With r2SCAN molecular dynamics, we obtain for one impact of a neutral 50 eV Ar atom on (0001) surface of β-Si3N4 bearing 6.0 NH2 and 6.0 NH per nm² (incident along the normal, on a line that passes 1.55 Å from H 0.1 Å above the top and 0.40 Å from H 0.8 Å below the top, slab at 0 K, at the moment of the greatest force on the projectile) (remark: one trajectory, not a mean) a force acting on the projectile of 29.7 eV/Å, a projectile–nearest N distance of 1.55 Å, a signed depth of the projectile from the uppermost host atom (positive downward) of 0.21 Å and a kinetic energy of the projectile of 28.31 eV.